First-principles data

Crystal; Symmetry; Theory; Total magnetic moment per atom [μB per atom]
ScAsTe; Pnma, No. 62; r²SCAN+rVV10; 0.00